First-principles data

bare NiSi(010), in the setting Pnma, whose b is the shortest axis, N atom (bonded to 2 C and Ta, and to Si of the surface) of intact adsorbed Ta(NtBu)(NEt2)3, coverage 0.44 per nm² | r2SCAN on r2SCAN+rVV10 geometries (remark: the thin slab distorts; the surface is metastable, as it has a lower form) | ground-state Bader charge of N: -1.47 e | Bader charge of N with the core hole (hole charge included): -1.30 e | change in adsorbate Bader electron population from the ground state to the core-hole state (overestimates electron transfer): 0.45
Ta on Ti's site in amorphous Ti35Al15N50, mean over sites | RPBE on r2SCAN geometries (remark: not checked against measurements; a learned potential made the glass; some hops don't start from their lowest state; sites were chosen for an easy hop of the host's atom) | dopant–vacancy pair binding energy, adjacent Ti vacancy, positive if attractive: 0.10 eV
an O vacancy with added S near the interface of amorphous HfO2 on amorphous In2O3, 2.0 Å into the amorphous HfO2 from interface 1 | HISS (remark: one site in one model; a lower state of another sort isn't counted; a lower structure may be missing; includes a wider rearrangement of the stack; not checked against measurements) | passivation energy referenced to crystalline orthorhombic S8, negative when exothermic, with E_F at mid-gap of amorphous In2O3: -4.06 eV | passivation reaction energy (negative if exothermic) from H2S, releasing H2, Fermi level at mid-gap of amorphous In2O3: -3.56 eV
(101)-oriented alpha-cristobalite SiO2 with a silanol number of 4.9 OH/nm2 (all single silanols), reaction O-H* + SiMe3(NHSiMe3) + MeNH2 → O-SiMe3* + SiMe3(NH2) + MeNH2 (first ligand exchange), 1.63 nm² cell | r2SCAN+rVV10 (remark: not checked against measurements) | pre-reaction co-adsorption energy of both molecules, negative if bound: -1.77 eV | energy of the separated products relative to the separated reactants: -0.73 eV | reaction energy from separated reactants to separated products at the most favorable site found: -0.83 eV
a-InGaO (In:Ga = 1:2), Ga atom (bonded to 5 O at 1.86 to 2.09 Å), defect-free, quenched sample 4 | LAK on r2SCAN geometries (remark: such values missed their lab check; a learned potential made the glass) | ⁷¹Ga QCC (C_Q): 14.6 MHz
a-HfO2 on a-In3GaZn2O8, O atom (bonded to 4 Hf at 2.10 to 2.17 Å; 3.4 Å from the defect's centre; 5.7 Å into the amorphous HfO2 from the interface) at interstitial H (charge +1; 5.6 Å into the amorphous HfO2 from the interface) in a stack | r2SCAN ΔSCF on HSE06 geometries (remark: atoms' shifts narrowly missed their lab check; one small model of the interface) | ΔBE(O 1s) vs. the interior mean of defect-free amorphous HfO2: 0.60 eV
bare Si0.5Ge0.5(100), with buckled dimers (p(2×2)), one impact of a neutral 15 eV Ar atom, incident along the normal, on a line that passes 0.80 Å from Ge at the top and 1.81 Å from Ge 1.5 Å below the top, slab at 0 K, at the moment of the greatest force on the projectile | RPBE on r2SCAN geometries (remark: not checked against measurements; one trajectory, not a mean) | system potential energy measured from that of the unperturbed target and the free projectile: 7.73 eV
Ga2O3(010) (β phase) with a fluorinated surface of 2.9 terminal and 8.7 bridging F per square nanometre, etch step *GaF3 + HCl(g) → *GaF3-Cl + H (on 1 O), where Cl is shared with Ga (HCl splitting its H-Cl bond), 1.37 nm² cell | r2SCAN+rVV10 (remark: not checked against measurements; the surface is metastable, as it has a lower form) | reaction barrier measured from the adsorbed initial state: 1.48 eV | barrier height relative to the separated reactants: 0.73 eV
gas-phase ligand exchange via proton transfer ZrF4 + CH3CH(CH3)OH → Zr(CH3CH(CH3)O)F3 + HF | CCSD(T)//ωB97X-D3(BJ) (remark: the same calculation in ωB97M-V missed its lab check on activation energies; the saddle lies below the separated products; its basis overbinds saddles with such heavy atoms, so the barrier is probably too low) | 298 K activation enthalpy for the singlet channel measured from the separated-reactant asymptote: -16.5 kJ/mol
YAl3N4 [Cm, no. 8], niobium substitutional on aluminum, an ordered alloy, on the 2a site with 4 N neighbours at a mean 1.95 Å, with the pure elements as reservoirs | r2SCAN with HSE06 band edges (remark: not checked against measurements) | midgap formation energy: 0.53 eV | favoured charge state with the Fermi energy at the middle of the band gap: 2 e
[Bi(C2H4NO2)(OH)(H2O)3]⁺(aq), pentagonal pyramidal, singlet, ligand bound by 1 amine N and 1 carboxyl O; ligand, in any protonation state: glycinate | B3LYP-D4/C-PCM with no outer waters | Bi–O_carboxyl bond distance: 2.323 angstrom | Bi–N(amine) distance: 2.431 angstrom | Bi–O distance to the hydroxido ligand: 2.123 angstrom | shortest bismuth–water bond length: 2.595 angstrom | longest Bi–OH2 bond length: 2.725 angstrom
the reaction Co(CH3CH(CH3)NCHCNCH(CH3)CH3)* → Co* + CH3CH(CH3)NCHCNCH(CH3)CH3* on Co/Si-terminated CoSi(100) precovered with 12.8 Si per nm², 1.56 nm² cell | harmonic transition-state theory on RPBE//rev-vdW-DF2 (remark: the surface itself rearranges; the path may rise further; only an estimate, as no saddle converged) | log10 k_fwd (s⁻¹) at 200 °C: -3.4 | log10 k_fwd (s⁻¹) at 300 °C: -0.7 | log10 k_fwd (s⁻¹) at 400 °C: 1.2
Ni3Al (trinickel aluminide) [Pm-3m, no. 221], vacancies created by randomly removing Ni atoms, 5.8 per 100 lattice sites, or 8% of the Ni sites, begun with parallel moments, atoms at rest, averaged over directions | r2SCAN + Kubo-Greenwood on PBEsol geometries (remark: the extrapolation to zero broadening is over 20% unsure; spin-orbit coupling, which is left out, would probably raise it; any ferromagnetism of this host is weak, and may not be real; this functional tends to overestimate metals' moments) | spin-resolved residual resistivity for spin aligned with the starting magnetization: 56 uOhm cm | ρ_0↓ (↓ = spin antiparallel to the starting moments): 130 uOhm cm
HfSiO4 (hafnium silicate) [I4_1/amd, no. 141], boron substitutional on silicon paired with a lanthanum substitutional on hafnium, charge 0, atom: O with 1 Si at 1.61 Å, 1 Hf at 2.16 Å and 1 La at 2.30 Å, 2.3 Å from the defect | r2SCAN ΔSCF (remark: such values missed their lab check) | ΔBE(O 1s) vs. defect-free bulk: -0.42 eV | O 1s BE shift due to initial-state effects, relative to the perfect lattice: -0.47 eV | final-state contribution to the O 1s core-level shift relative to the perfect crystal: 0.05 eV
non-crystalline In–Ga–Zn oxide with [In]:[Ga]:[Zn] = 2:1:3, O atom (bonded to 1 In and 2 Zn at 1.87 to 2.10 Å), defect-free, quenched sample 4 | r2SCAN with semicore states (remark: such values missed their lab check; a learned potential made the glass) | ¹⁷O NMR quadrupolar coupling parameter C_Q: 4.12 MHz
orthorhombic Hf0.5Zr0.5O2(100) on amorphous Al2O3, Hf atom (bonded to 6 O at 2.01 to 2.22 Å; 2.2 Å from the defect's centre; 1.1 Å into the orthorhombic Hf0.5Zr0.5O2 from the interface) at an O vacancy (charge +2; at the interface) in a stack | HSE06 ΔSCF (remark: atoms' shifts narrowly missed their lab check; one small model of the interface; the alloy is an ordered stand-in; the frozen core made Hf's shifts 21% too large in test molecules) | ΔE_B(Hf 4f) relative to the mean defect-free o-Hf0.5Zr0.5O2 line: 1.09 eV
gaseous TeH(OtBu)⁺, doublet, cation of: (tert-butoxo)hydridotellurium | ωB97X-D3(BJ) (remark: the ion is at best metastable) | ZPVE: 3.627 eV
zinc-blende aluminum phosphide, bismuth substitutional on aluminum, with the pure elements as reservoirs | r2SCAN with HSE06 band edges (remark: not checked against measurements) | midgap formation energy: 3.11 eV | favoured charge state with the Fermi energy at the middle of the band gap: 1 e
Hf–O bond cleavage in Hf(OH)2F-OHf(OH)3 (a cluster model of HfO2) by H3PO4 in aqueous solution, 3 further explicit waters, etchant at 1 mol/L, a path on which the metal first binds the new group | ωB97M-V/SMD//B3LYP-D4 (remark: this method missed its lab check; includes the metal's uptake of water; the metal may hold too few waters; forms with a further bridge, which can be much lower, were left out) | first transition-state free energy referenced to the reactants at infinite separation (hafnium–oxygen bond formation, 25 °C): -105.0 kJ/mol | ΔG for forming the first intermediate, with the bond unbroken and a new non-water ligand on the metal, from the separate reactants at 25 °C: -165.7 kJ/mol | Gibbs free energy of the second transition state (H transfer) relative to the separated reactants at 25 °C: -147.0 kJ/mol | free energy of intermediate 2, with the bond unbroken and a new non-aqua ligand on the metal centre, relative to the isolated reactants at 25 °C: -161.0 kJ/mol | free energy at 25 °C of the third activated complex (cleavage of the Hf-O bond) with the separated reactants taken as zero: -114.4 kJ/mol
amorphous Ta2O5 with 4.7 OH per nm², adsorbed product of the step O-H* + O-TaCl4* → (O)2TaCl3* + HCl (earlier: TaCl5 binds at O-H and loses Cl as HCl), coverage 0.79 per nm² | r2SCAN on r2SCAN+rVV10 geometries (remark: one small patch, and a learned potential made the glass; the surface is metastable, as it has a lower form; the product may have lower forms) | ΔE_vac relative to the adsorbate-free surface: 1.60 eV
gas-phase reaction Hf(MeCp)2(CH3)2 + SiF(OH)(OSiH3)2 → Hf(OSiF(OSiH3)2)(MeCp)(CH3)2 + MeCpH, second reactant: a molecular model of a silanol beside a fluoride; surface modeled: silica; MeCpH: 1-methylcyclopentadiene | ωB97X-D3(BJ) | ΔS‡(298 K, 1 bar) relative to separated reactants on the singlet surface: -225.3 J/(mol K) | zero-point energy of the singlet transition state relative to the separated reactants: -9.9 kJ/mol
a-InZnO (In:Zn = 2:1), In atom (bonded to 6 O; 3.80 Å from the defect) at an O vacancy holding one H (charge -1; as H on metal; the missing O was bonded to 2 In and 1 Zn; nearest metals In at 1.4 Å, In at 2.0 Å, Zn at 3.1 Å, Zn at 3.2 Å and In at 3.7 Å) | r²SCAN (remark: not checked against measurements; a learned potential made the glass; metals trap two of the electrons, and in HSE06 such forms are almost never as stable as charge +1; includes a lasting rearrangement of the glass; without the cell's charged background, about 0.2 eV higher per unit of positive charge; with the core hole its sign may differ) | initial-state contribution to the In 1s binding energy shift from the average over In atoms in the defect-free film: 0.03 eV | initial-state ΔBE(In 1s) vs. the same atom without the defect: -0.20 eV
interstitial O at the interfaces of SiO2 on both polar surfaces of GaN, 0.2 Å into the GaN from interface 1, the Ga face, (0001), of GaN against SiO2, bonded to 4 Ga at charge +2, bonded to 3 Ga at charge -2 | HSE06 (remark: one site in one model; not converged with the cell's size; its depth differs with its charge; this method missed its lab check) | 0/-1 trap level above the GaN valence band edge: 2.22 eV | energy from the 0/-1 defect transition level up to the GaN CBM: 0.99 eV | 0/-1 CTL referenced to the VBM of amorphous SiO2: 3.26 eV | E_c − E(0/-1), amorphous SiO2: 4.21 eV | -1/-2 trap level above the GaN valence band edge: 2.66 eV | energy from the -1/-2 defect transition level up to the GaN CBM: 0.55 eV
β-silicon nitride, hafnium substitutional on silicon paired with a magnesium substitutional on silicon, net spin 0 μB at charge 0 and 1 μB at charge -1 | r²SCAN (remark: one vibration describes it poorly; from an extrapolated curve; such barriers missed their lab check, and real ones can be far lower) | classical h⁺ capture barrier (CCD curve crossing, q_initial = -1): 0.51 eV
cyclo[CCHCH(O)CHCH] surface species on platinum (111) | RPBE//rev-vdW-DF2 (remark: the same calculation in rev-vdW-DF2 missed its lab check) | formation energy E_f with respect to gaseous H2O, CH4 and H2: 8.62 eV
Pd(111) with 3.8×10¹⁴ Cl/cm² on its terrace, etch step *PdCl + *Cl → PdCl2(g) (the Pd is an adatom, and takes Cl from the terrace), 1.05 nm² cell | r2SCAN+rVV10 (remark: not checked against measurements; r2SCAN+rVV10's magnetism here may be an artefact; the open-shell product is less sure) | ΔE_r for forming the separated products: 3.52 eV | reaction energy of the product desorption step: 3.98 eV | product desorption energy from the most stable adsorption geometry found: 4.21 eV
single Co dopant replacing a host atom 3.0 Å under the Ru(10-10) surface | rev-vdW-DF2 (remark: its moment differs between functionals, so its structure may too; a lower magnetic state may have been missed) | change in the slab's magnetic moment: 0.0 μ_B
cubic BAs [F-43m], interstitial C, in the lowest form on its migration path | PBEsol (remark: not checked against measurements) | P_min (q = -2, E_F at VBM), lowest principal value of the elastic dipole tensor P_ij (P > 0 for expansion): -2.9 eV | middle of the three eigenvalues of the elastic dipole P, charge state q = -2, Fermi level pinned at the VBM, P > 0 for expansion: 4.4 eV | maximum eigenvalue of the elastic dipole tensor P_ij for q = -2 and E_F = E_VBM (positive = expansive): 26.1 eV
zinc-blende indium phosphide [F-43m, no. 216], silicon substitutional on indium, charge +1, Td symmetry | r²SCAN (remark: further local modes may be missing) | mean Si–P distance over 4 neighbors of the defect Si atom in a 64-site cell with one k-point: 2.314 angstrom | total magnetic moment (spin contribution): 0 μ_B
gaseous Mg(OH)(dmap), name: (1-dimethylamino-2-propoxo)(hydroxo)magnesium | binary-encounter-Bethe (BEB) theory on Hartree-Fock orbitals with an ωB97M-V threshold (remark: not checked against measurements) | total electron-impact ionization cross section at 10 eV: 0.163 Å² | total electron-impact ionization cross section at 12 eV: 0.605 Å² | total electron-impact ionization cross section at 15 eV: 2.11 Å² | total electron-impact ionization cross section at 20 eV: 6.13 Å² | total electron-impact ionization cross section at 30 eV: 12.7 Å² | total electron-impact ionization cross section at 50 eV: 18.5 Å²
cubic Y2O3 [Ia-3], N on O's site next to Si on Y's site, charge +4, C1 symmetry, local vibrational mode: the 5th highest of 6 | r²SCAN | mode kinetic energy fraction on the defect N: 0.47 | fractional contribution to the kinetic energy of the mode from one oxygen atom located 1.46 Å from the defect nitrogen: 0.30 | mode kinetic energy fraction on the defect Si: 0.09 | fractional contribution to the kinetic energy of the mode from one oxygen atom located 1.48 Å from the defect nitrogen: 0.03 | fractional contribution to the kinetic energy of the mode from one oxygen atom located 1.63 Å from the defect silicon: 0.03 | vibration angle of the defect's N atom from a ⟨100⟩ direction: 19 degrees
reaction of Hf(OH)2F2 with H2O to form Hf(OH)3F and HF in the gas phase | ωB97M-V//ωB97X-D3(BJ) (remark: this method missed its lab check on transition metals' reaction enthalpies) | enthalpy of reaction at 298 K: 50.1 kJ/mol | ΔG_rxn (100 °C, 1 bar): 49.1 kJ/mol | ΔG_rxn (200 °C, 1 bar): 48.7 kJ/mol | ΔG_rxn (300 °C, 1 bar): 48.1 kJ/mol | ΔG_rxn (400 °C, 1 bar): 47.3 kJ/mol